1. Rh(C2H4)(PF3)2* dissociation into Rh(PF3)2* and C2H4* on Rh(111): optB88-vdW//rev-vdW-DF2 (remark: this method puts whole depositions too far uphill) energy change of the surface reaction, each species adsorbed on its own -0.03 eV
2. gas-phase reaction GaMe2(CH2SiMe3) → GaMe2 + CH2SiMe3: PBE0-D3(BJ) d(Ga-C) to the leaving ligand in the reactant 1.959 Å, Wiberg-Mayer bond order to the leaving group (total) 0.87, relaxed force constant of the breaking bond 221 N/m, total Bader charge of the departing ligand in the reactant complex -0.44 e, De to unrelaxed fragments 364 kJ mol⁻¹
3. second transition state in the aqueous cleavage of the Sn-O bond of Sn(OH)3-OGa(OH)2(H2O) (a cluster model of an oxide of In, Ga, Zn or Sn, such as IGZO or ITO) by HCl, 3 further explicit waters, etchant at 1 mol/L, its parts already together, a path on which the metal first binds the new group; at this point: 2 H transfers: B3LYP-D4/C-PCM r(Sn–O_leaving) 2.086 Å, imaginary frequency magnitude 768 1/cm
4. fluorine incorporated in place of oxygen in an amorphous oxide of In, Ga and Zn in the atomic ratio 2:3:1, where the removed O had bonds to Ga (1.91 Å), Zn (1.95 and 1.98 Å) and In (2.20 Å): r2SCAN (remark: a learned potential made the glass; not checked against measurements; one site in one model; a lower form of another sort isn't counted) energy change on filling the oxygen vacancy from ½F2 (charge 0 before and +1 after, Fermi level at the conduction band edge, negative if favourable) -3.92 eV, energy change on filling the oxygen vacancy from ½F2 (charge +2 before and +1 after, Fermi level at the conduction band edge, negative if favourable) -4.33 eV
5. Cu (111), bare, reaction Hf(NO3)4 → HfN4O12* (with its ring open) at a full inhibitor layer of aniline (bound by aniline → C6H6N* + ½ H2; 5.4 per nm²), less one molecule per cell,, simulation cell cross-section 1.48 nm²: rev-vdW-DF2//r²SCAN+rVV10 (remark: not checked against measurements; from a constrained structure, not a true saddle; the top may be a constrained point on the way into the layer) transition-state level, with the zero of energy at the separated reactants 1.67 eV
6. the reaction CNH* → CN* + H* on Al-terminated γ-TiAl(110): harmonic transition-state theory on rev-vdW-DF2 (remark: this method missed its lab check on barriers) log10 kf(200 °C) in s⁻¹ 4.6, log10 kf(300 °C) in s⁻¹ 6.1, log10 kf(400 °C) in s⁻¹ 7.2, lg(k_rev/s⁻¹) at 300 °C, site-normalised, unit coverages 1.4
7. amorphous gallium-zinc oxide (1:5 Ga:Zn), Zn atom (neighbours O at 1.96, 2.03 and 2.03 Å; H at 1.65 Å; nearest metal Zn at 2.77 Å; 1.65 Å from the defect) at interstitial H (charge -1; as H on metal; nearest metals Zn at 1.6 Å, Zn at 1.8 Å, Zn at 2.6 Å, Ga at 2.9 Å and Zn at 3.2 Å): HSE06 ΔSCF on r²SCAN geometries (remark: not checked against measurements; a learned potential made the glass; usually not the lowest form at this charge; without the cell's charged background, about 0.2 eV higher per unit of positive charge) Zn 2p BE shift vs. mean Zn BE of the defect-free film 0.16 eV
8. the gas-phase dissociative electron attachment e⁻ + RhH2F → RhH2 + F⁻: CCSD(T)//ωB97X-D3(BJ) (remark: not checked against measurements; a species has a lower, rearranged form) Eth (thermochemical, 0 K) 0.34 eV
9. one Mo atom filling a single Si vacancy in the top atomic layer of the Si-terminated (011) facet of IrSi, lattice parameters b < a < c: rev-vdW-DF2 (remark: this method missed its lab check on pure metals; reference state: a whole plane shifted sideways, so it may depend on the slab's size) energy of the impurity at this site relative to the same kind of site 4.5 Å deep (negative means more stable here) 0.56 eV
10. amorphous TiO2 with 4.1×10¹⁴ OH/cm², reaction O-[C6H11]* + MoCl5 → O-MoCl4* + [C6H11]Cl at a full inhibitor layer of 3-hexyne (bound by hexyne + H* → C6H11*; 2.7 per nm²), 10 Pa gas pressure, 1.46 nm² cell: transition-state theory on r²SCAN+rVV10 (remark: not checked against measurements; an unconfirmed saddle; one patch of a glass that a learned potential made; with estimated vibrations) log10 of the attempt frequency for reaction from the adsorbed state in s⁻¹ at 400 °C 13.2, log10 of the rate constant from the adsorbed state in s⁻¹ at 400 °C 3.1
11. O-vacancy complex with 2 N in place of 2 neighboring O, near the interface between amorphous SiO2 and the amorphous InGaZnO4 beneath it, 1.3 angstroms inside the InGaZnO4 (amorphous) from interface 1: HISS (remark: one site in one model; the defect moves or rebonds away from this site; includes a wider rearrangement of the stack; an unsure charge correction; the same calculation in HSE06 missed its lab check) thermodynamic charge-state transition energy (+3/+2) measured from the valence band top of amorphous InGaZnO4 1.94 eV
12. NiAl(110)/C/NiAl(110) sandwich (CsCl-type NiAl, 6.9 C atoms per nm²), sequence from the lowest layer up, close-packed atomic rows parallel to each other: r2SCAN (remark: an idealized interface; a lower structure may exist) mean net atomic charge of interlayer C (Bader analysis) -1.07 e, shortest C–Al interatomic distance 2.05 Å, shortest C–Ni interatomic distance 1.96 Å
13. amorphous In-Ga-Zn-O (In:Ga:Zn = 1:3:2), O atom (bonded to 1 In and 3 Zn; 3.31 Å from the defect) at an O vacancy (charge 0; the missing O was bonded to 2 In, 1 Ga and 1 Zn; nearest metals In at 1.4 Å, Ga at 1.6 Å, In at 2.5 Å, Zn at 2.6 Å and Ga at 3.7 Å): LAK on r²SCAN geometries (remark: such values missed their lab check; a learned potential made the glass) electric quadrupole coupling constant C_Q of the O-17 nucleus -2.80 MHz
14. m-Hf0.5Zr0.5O2 (space group P21/c) with substitutional Ta at 6.25% of cation sites and N at 3.12% of anion sites, fully relaxed, single Hf15Zr15Ta2O62N2 SQS: r2SCAN (remark: not checked against measurements) tr(ε∞)/3 4.85
15. oxygen vacancy (V_O) close to the interface between amorphous HfO2 and amorphous SiO2, 1.5 Å into the amorphous SiO2 from interface 1, total charge 0, reaction: the O vacancy + H2 → 2 H on its cations: HISS (remark: one path at one site in one model; the H2 is bound to the site; not checked against measurements) activation energy of the forward reaction 0.17 eV, energy of the transition state relative to the final state 0.93 eV, reaction energy, ΔE -0.76 eV
16. amorphous In-Ga-Zn-O (In:Ga:Zn = 2:2:1), Ga atom (bonded to 6 O at 1.87 to 2.05 Å), sample 5, generated by quenching, no defect introduced: r2SCAN (remark: such values missed their lab check; a learned potential made the glass) gallium-71 quadrupolar coupling C_Q -17.6 MHz, η (EFG) 0.22